Calculated properties

| compound | case | method | remark | result |
|---|---|---|---|---|
| a-In-Zn-O (cation ratio In:Zn = 1:2) | O atom (bonded to 3 In and 1 Zn; 3.92 Å from the defect) at interstitial H (charge +1; as a hydroxyl; nearest metals Zn at 2.3 Å, In at 2.6 Å, In at 2.8 Å, In at 2.9 Å and Zn at 3.2 Å) | HSE06 on r2SCAN geometries | such values missed their lab check; a learned potential made the glass | quadrupole coupling C_Q of ¹⁷O -3.04 MHz |
| amorphous In-Ga-Zn oxide (In:Ga:Zn = 2:2:1) | O atom (bonded to 2 In, 1 Ga and 1 Zn at 1.93 to 2.31 Å), defect-free, quenched sample 2 | r2SCAN with semicore states | such values missed their lab check; a learned potential made the glass | quadrupole coupling C_Q of ¹⁷O -1.74 MHz |
| In-Ga-Zn oxide (amorphous, 5:1:6 metal atomic ratio) | O atom (bonded to 4 Zn; 3.30 Å from the defect) at interstitial H (charge +1; as a hydroxyl; nearest metals Zn at 2.6 Å, Ga at 2.7 Å, Zn at 2.8 Å, Zn at 2.8 Å and In at 2.9 Å) | r²SCAN | such values missed their lab check; a learned potential made the glass | quadrupole coupling C_Q of ¹⁷O -1.14 MHz; field-gradient asymmetry η 0.21 |
| In2O3 in the amorphous phase | O atom (bonded to 4 In; 3.57 Å from the defect) at an O vacancy (charge +2; the missing O was bonded to 4 In; nearest metals In at 2.1 Å, In at 2.2 Å, In at 2.9 Å, In at 3.0 Å and In at 3.9 Å) | LAK on r2SCAN geometries | such values missed their lab check; a learned potential made the glass | quadrupole coupling C_Q of ¹⁷O 2.74 MHz |
| a-In-Ga-O (cation ratio In:Ga = 1:1) | O atom (bonded to 3 In; to 4 In without the defect; 2.58 Å from the defect) at an O vacancy holding one H (charge +1; as H on metal; the missing O was bonded to 4 In; nearest metals In at 2.2 Å, In at 2.3 Å, In at 2.4 Å, In at 2.5 Å and In at 3.7 Å) | HSE06 on r2SCAN geometries | such values missed their lab check; a learned potential made the glass | quadrupole coupling C_Q of ¹⁷O 3.76 MHz |
| amorphous In-Ga-Zn oxide (In:Ga:Zn = 1:1:2) | O atom (bonded to 1 In, 1 Ga and 2 Zn at 1.90 to 2.25 Å), defect-free, quenched sample 4 | HSE06 on r2SCAN geometries | such values missed their lab check; a learned potential made the glass | quadrupole coupling C_Q of ¹⁷O 3.28 MHz |
| In-Ga-Zn oxide (amorphous, 3:1:2 metal atomic ratio) | O atom (bonded to 4 Zn; 3.40 Å from the defect) at an O vacancy holding one H (charge +1; as H on metal; the missing O was bonded to 2 In and 2 Zn; nearest metals Zn at 1.8 Å, In at 2.1 Å, In at 2.5 Å, Zn at 2.6 Å and In at 3.1 Å) | HSE06 on r2SCAN geometries | such values missed their lab check; a learned potential made the glass | quadrupole coupling C_Q of ¹⁷O 2.09 MHz |
| InGaZnO4 in the amorphous phase | O atom (bonded to 1 In, 2 Ga and 1 Zn at 1.97 to 2.20 Å), quenched, defect-free, sample ID 3 | r²SCAN | such values missed their lab check; a learned potential made the glass | quadrupole coupling C_Q of ¹⁷O 1.93 MHz; field-gradient asymmetry η 0.80 |
| amorphous In-Ga-Zn oxide (In:Ga:Zn = 10:1:1) | O atom (bonded to 3 In and 1 Ga at 2.00 to 2.41 Å), defect-free, quenched sample 2 | r²SCAN | such values missed their lab check; a learned potential made the glass | quadrupole coupling C_Q of ¹⁷O 2.72 MHz; field-gradient asymmetry η 0.79 |
| In-Ga-Zn oxide (amorphous, 1:4:1 metal atomic ratio) | O atom (bonded to 2 Ga and 1 Zn; 3.28 Å from the defect) (the higher in coupling of 2 such) at interstitial H (charge -1; as a hydroxyl; nearest metals Ga at 2.4 Å, Zn at 2.5 Å, Zn at 2.5 Å, Ga at 2.8 Å and In at 3.0 Å) | LAK on r2SCAN geometries | such values missed their lab check; a learned potential made the glass; it may ionize in a larger cell; metals trap two of the electrons, and in HSE06 such forms are almost never as stable as charge +1 | quadrupole coupling C_Q of ¹⁷O 4.13 MHz |
| In-Ga-Zn oxide (amorphous, 3:1:1 metal atomic ratio) | O atom (bonded to 1 In and 2 Ga at 1.81 to 2.11 Å), quenched, defect-free, sample ID 3 | HSE06 on r2SCAN geometries | such values missed their lab check; a learned potential made the glass | quadrupole coupling C_Q of ¹⁷O 5.08 MHz |
| In-Ga-Zn oxide (amorphous, 1:3:6 metal atomic ratio) | O atom (bonded to 3 Zn; 3.04 Å from the defect) at interstitial H (charge -1; as a hydroxyl; nearest metals Ga at 2.3 Å, Zn at 2.4 Å, Zn at 2.7 Å, Zn at 2.8 Å and In at 3.0 Å) | r²SCAN | such values missed their lab check; a learned potential made the glass; metals trap two of the electrons, and in HSE06 such forms are almost never as stable as charge +1 | quadrupole coupling C_Q of ¹⁷O 4.89 MHz; field-gradient asymmetry η 0.48 |
| Ga2O3 in the amorphous phase | O atom (bonded to 4 Ga at 1.90 to 2.11 Å), quenched, defect-free, sample ID 1 | HSE06 on r2SCAN geometries | such values missed their lab check; a learned potential made the glass | quadrupole coupling C_Q of ¹⁷O 1.90 MHz |
| a-In-Zn-O (cation ratio In:Zn = 1:1) | O atom (bonded to 3 In and 1 Zn; 3.53 Å from the defect) at interstitial H (charge +1; as a hydroxyl; nearest metals In at 2.6 Å, Zn at 2.6 Å, In at 2.7 Å, In at 2.9 Å and In at 3.0 Å) | r²SCAN | such values missed their lab check; a learned potential made the glass; includes a lasting rearrangement of the glass | quadrupole coupling C_Q of ¹⁷O 3.18 MHz; field-gradient asymmetry η 0.40 |
| amorphous In-Ga oxide (In:Ga = 3:1) | O atom (bonded to 4 In; 3.62 Å from the defect) at an O vacancy holding two H (charge 0; as two H on metals; the missing O was bonded to 3 In; nearest metals In at 1.9 Å, In at 2.1 Å, In at 2.1 Å, In at 3.7 Å and In at 3.7 Å) | r²SCAN | such values missed their lab check; a learned potential made the glass | quadrupole coupling C_Q of ¹⁷O 3.05 MHz; field-gradient asymmetry η 0.59 |
| In-Ga-Zn oxide (amorphous, 5:1:3 metal atomic ratio) | O atom (bonded to 1 In, 1 Ga and 2 Zn; 3.79 Å from the defect) at interstitial H (charge -1; as a hydroxyl; nearest metals Ga at 2.4 Å, In at 2.4 Å, In at 2.7 Å, Ga at 2.9 Å and In at 2.9 Å) | r²SCAN | such values missed their lab check; a learned potential made the glass; the structure isn't a minimum in HSE06; metals trap two of the electrons, and in HSE06 such forms are almost never as stable as charge +1; includes a lasting rearrangement of the glass | quadrupole coupling C_Q of ¹⁷O 2.57 MHz; field-gradient asymmetry η 0.69 |
| In-Ga-Zn oxide (amorphous, 2:1:1 metal atomic ratio) | O atom (bonded to 1 In, 1 Ga and 1 Zn; to 2 In, 1 Ga and 1 Zn without the defect; 3.09 Å from the defect) at interstitial H (charge -1; as H on metal; nearest metals Zn at 1.7 Å, In at 1.9 Å, In at 2.6 Å, Zn at 2.7 Å and In at 3.0 Å) | HSE06 on r2SCAN geometries | such values missed their lab check; a learned potential made the glass; usually not the lowest form at this charge | quadrupole coupling C_Q of ¹⁷O 3.95 MHz |
| a-Ga-Zn-O (cation ratio Ga:Zn = 5:1) | O atom (bonded to 4 Ga; 2.98 Å from the defect) at an O vacancy holding one H (charge -1; as H on metal; the missing O was bonded to 2 Ga and 1 Zn; nearest metals Ga at 1.2 Å, Ga at 1.8 Å, Zn at 2.5 Å, Ga at 3.3 Å and Ga at 3.3 Å) | HSE06 on r2SCAN geometries | such values missed their lab check; a learned potential made the glass; metals trap two of the electrons, and in HSE06 such forms are almost never as stable as charge +1 | quadrupole coupling C_Q of ¹⁷O 2.19 MHz |
| a-In-Zn-O (cation ratio In:Zn = 5:1) | O atom (bonded to 4 In; 3.99 Å from the defect) at an O vacancy holding one H (charge +1; as H on metal; the missing O was bonded to 4 In; nearest metals In at 2.2 Å, In at 2.3 Å, In at 2.5 Å, In at 2.7 Å and Zn at 2.9 Å) | LAK on r2SCAN geometries | such values missed their lab check; a learned potential made the glass | quadrupole coupling C_Q of ¹⁷O 1.45 MHz |
| amorphous In-Ga-Zn oxide (In:Ga:Zn = 1:3:2) | O atom (bonded to 2 Ga and 1 Zn; 3.40 Å from the defect) at an O vacancy (charge 0; the missing O was bonded to 3 Ga; nearest metals Ga at 1.4 Å, Ga at 1.7 Å, Ga at 2.1 Å, Ga at 3.5 Å and Ga at 3.5 Å) | HSE06 on r2SCAN geometries | such values missed their lab check; a learned potential made the glass | quadrupole coupling C_Q of ¹⁷O 5.70 MHz |
| In-Ga-Zn oxide (amorphous, 4:2:3 metal atomic ratio) | O atom (bonded to 2 In and 2 Zn; 3.34 Å from the defect) at interstitial H (charge -1; as H on metal; nearest metals Zn at 1.8 Å, In at 1.9 Å, Zn at 3.0 Å, Zn at 3.1 Å and In at 3.2 Å) | HSE06 on r2SCAN geometries | such values missed their lab check; a learned potential made the glass; usually not the lowest form at this charge | quadrupole coupling C_Q of ¹⁷O 1.97 MHz |
| a-In-Zn-O (cation ratio In:Zn = 2:1) | O atom (bonded to 1 In and 3 Zn at 1.93 to 2.07 Å), quenched, defect-free, sample ID 2 | r2SCAN with semicore states | such values missed their lab check; a learned potential made the glass | quadrupole coupling C_Q of ¹⁷O 2.61 MHz |
| a-In-Ga-O (cation ratio In:Ga = 1:2) | O atom (bonded to 2 In and 1 Ga; 3.67 Å from the defect) at interstitial H (charge -1; as a hydroxyl; nearest metals Ga at 2.5 Å, In at 2.6 Å, Ga at 2.6 Å, In at 2.8 Å and Ga at 2.9 Å) | r²SCAN | such values missed their lab check; a learned potential made the glass; metals trap two of the electrons, and in HSE06 such forms are almost never as stable as charge +1; includes a lasting rearrangement of the glass | quadrupole coupling C_Q of ¹⁷O 4.76 MHz; field-gradient asymmetry η 0.55 |
| amorphous In-Ga-Zn oxide (In:Ga:Zn = 1:2:1) | O atom (bonded to 1 In, 1 Ga and 1 Zn; 2.89 Å from the defect) at an O vacancy holding one H (charge -1; as H on metal; the missing O was bonded to 1 In, 2 Ga and 1 Zn; nearest metals Ga at 1.6 Å, In at 1.8 Å, Ga at 2.1 Å, Zn at 2.6 Å and Zn at 3.6 Å) | HSE06 on r2SCAN geometries | such values missed their lab check; a learned potential made the glass; metals trap two of the electrons, and in HSE06 such forms are almost never as stable as charge +1 | quadrupole coupling C_Q of ¹⁷O 4.97 MHz |